Computed values

crystal	functional	remark	result
P4̄m2 Si₃Ge (112) [diamond structure (110)]/Fd3̄m ZnAl₂O₄ (110) junction	r2SCAN+rVV10 with HSE06 band edges	-	valence-band offset (Si₃Ge minus ZnAl₂O₄) 3.55 eV; conduction-band offset (Si₃Ge minus ZnAl₂O₄) -1.66 eV
BaZr₀.₅Ti₀.₅O₃/Ba₀.₅Pb₀.₅HfO₃ heterojunction on PrScO₃(001)	a dielectric-dependent hybrid + spin-orbit coupling	this method failed a lab check: barrier for electrons	conduction-band offset (Ba₀.₅Pb₀.₅HfO₃ minus BaZr₀.₅Ti₀.₅O₃) 0.436 eV